{"compound": "threefold F in HfO2, 2 nm on 1.43 nm of SiO2 with a dipole of −0.2 V", "method": "HSE06 trap levels in a Markov noise model with charge-sheet steps", "log₁₀ RTN (µV)": 1.99}